DFT results

r²SCAN+rVV10 with independent particles and HSE06's gap, at long wavelengths gives Rb2NaNbS4 [Fddd] a zero-frequency birefringence at the independent-particle level of 0.027 and a long-wavelength refractive index (IPA) of 2.00.
r2SCAN meta-GGA predicts that Ac3Zn8 [Immm] has a B$_{0}$ of 58 GPa.
r²SCAN+rVV10 predicts that the (101) facet of Ga$_{2}$Se$_{2}$Te [I4$_{1}$md] (remark: may be polar) has a surface energy per unit area of 0.60 J m⁻².
r²SCAN, from the Fermi surface gives TaMoN [P4/nmm] a directionally averaged Drude plasma energy of 5.54 eV.
r²SCAN0 predicts that Ag2TeF6 [P42/mnm] has a high-frequency dielectric constant ε$_{∞}$ of 2.66, a wavenumber of the lowest optical phonon at the Γ point of -193 cm^-1 and a highest Γ-point phonon frequency including LO–TO splitting of 529 cm^-1.
r2SCAN meta-GGA predicts that Dy$_{2}$NiO$_{6}$Ru double perovskite (remark: 4f moments left out) has a magnetization M of 0.00 μB/atom.
evGW0 gives Ga$_{2}$MgN$_{4}$Sn [I$\bar{4}$2m] a theoretical band gap E$_{g}$ of 2.75 eV.
r2SCAN meta-GGA gives Fe$_{3}$Ge$_{2}$In [P6/mmm] an average volume per atom of 15.6 A^3/atom.
r²SCANh gives Mg$_{3}$MnTe$_{4}$ [P$\bar{3}$m1] a ΔH$_{f}$ of -0.95 eV atom⁻¹.
HSE06 hybrid DFT gives MgSb4O9 [P2/c] a theoretical minimum direct band gap of 3.70 eV, a calculated density of 5.87 g/cm^3 and an energy relative to competing phases of 114 meV/atom.
Boltzmann equation in r²SCAN+U, with Mg's mass set to 96 gives MgNi$_{4}$O$_{8}$ [R$\bar{3}$m] (temperature: 300, mass of: Mg, mass: 96.0) (remark: without scattering by spins) a b-axis κ$_{L}$ at room temperature (r2SCAN+U, phonon BTE, one element's mass altered) of 27.01 W m-1 K-1 and a c-axis lattice thermal conductivity at room temperature from the Boltzmann transport equation in r2SCAN+U with the atomic mass of one element modified of 8.40 W m-1 K-1.
r²SCAN+rVV10 gives Mo$_{2}$Ti$_{3}$ [I4/mmm] a calculated density of 6.94 g/cm^3, an energy relative to competing phases of 77 meV/atom, a cohesive energy (E$_{coh}$) of 5.37 eV atom⁻¹ and a density of states at the Fermi energy of 1.43 per eV per atom.
phonons alone in r²SCAN, at 300 K predicts that Al$_{3}$CaPd [I4mm] has an electronic mean free path ℓ at room temperature of 10.4 nm and a resistivity due to electron-phonon scattering at room temperature of 11.59 μΩ-cm.
r²SCAN+rVV10 gives HfS$_{2}$Zr [R$\bar{3}$m] a degree of current spin polarization (negative when minority-spin dominated) of 0.00 %, an RMS Fermi velocity v$_{F}$,rms of 8.95 10⁵ m/s, a min. plasma freq. over all directions of 8.42 eV, a bulk resistivity times mean free path, ρ$_{0λ}$ of 6.4 10⁻¹⁶ Ω m², a resistivity times electron mean free path along the axis where the product is smallest of 6.3 10⁻¹⁶ Ω m² and a ρ × λ (worst-case axis) of 6.6 10⁻¹⁶ Ω m².
r2SCAN meta-GGA predicts that Mn$_{3}$Ru$_{13}$ [Amm2] has an average volume per atom of 13.6 A^3/atom.
r2SCAN meta-GGA predicts that Ge3N4 [P31c] has a ΔH$_{f}$ of -0.16 eV atom⁻¹. In the lab, Ge3N4 (phase not stated) shows a formation enthalpy of -65.3 kJ/mol, or -0.0967 eV/atom (298 K).
r2SCAN meta-GGA gives KNaMg2Si4O10F2 [C2/m] a lattice thermal conductivity along the most conductive direction at room temperature (BTE, r2SCAN) of 11.71 W m-1 K-1.
HSE06 hybrid DFT gives Sr2LaTa3O11 [Immm] a theoretical band gap E$_{g}$ of 4.58 eV.
r2SCAN meta-GGA predicts that BCTa$_{2}$ [R$\bar{3}$m] has a B$_{0}$ of 301 GPa.
Boltzmann equation in r²SCAN+rVV10, with Se's mass set to 28 gives SeSi$_{2}$ [Cmcm] (temperature: 300, mass of: Se, mass: 28.0) a mean fractional linewidth ⟨Γ/ω⟩ at room temperature from the phonon BTE (r2SCAN, one element assigned a different mass) of 0.56 %, a share of κ$_{lat}$ due to interband phonon tunnelling at room temperature (r2SCAN, Boltzmann equation, mass substitution on one element) of 0.29 %, a Γ$_{4ph}$/Γ$_{total}$ of heat-carrying phonons at room temperature (r2SCAN, BTE, mass of one element changed) of 14.4 % and a phonon MFP at 50% κ$_{L}$ accumulation at room temperature from the r2SCAN BTE with the atomic mass of one element modified of 75.0 nm.
TASK predicts that Mg$_{2}$SSe [P$\bar{4}$m2] has a theoretical offset of the lowest direct gap above the band gap from the TASK meta-GGA of 0.05 eV.
r2SCAN meta-GGA gives the (10$\bar{1}$0) facet of AlC$_{2}$GaMo$_{4}$ [P$\bar{6}$m2] a surface energy per unit area of 1.85 J m⁻².
Boltzmann equation in r²SCAN predicts that SrSiTeO₆ [P312] has a coherence fraction κ$_{C}$/(κ$_{P}$ + κ$_{C}$) at room temperature from r2SCAN BTE calculations of 2.00 %, a lattice thermal conductivity anisotropy ratio κ$_{max}$/κ$_{min}$ at room temperature (BTE, r2SCAN) of 2.05, a lattice contribution to the thermal conductivity along the least conducting axis at room temperature, calculated by solving the BTE with the r²SCAN functional of 6.30 W m-1 K-1, an average frequency-normalised phonon linewidth at room temperature (Boltzmann transport, r2SCAN) of 0.90 % and an average κ$_{L}$ (r2SCAN, 300 K) of 10.71 W m-1 K-1.
r2SCAN meta-GGA gives N$_{4}$Sc$_{3}$Ti$_{2}$ [P$\bar{3}$m1] (wavelength: 500, thickness: 10) a redness (a*) of 3, a CIELAB yellow-blue coordinate b* of 22, a C* (CIE L*C*h) of 22, a solar absorptance of a flat surface of 46 %, a T$_{vis}$ (daylight, 10 nm thick film) of 46 % and a photon-energy span of the hyperbolic band of 0.00 eV.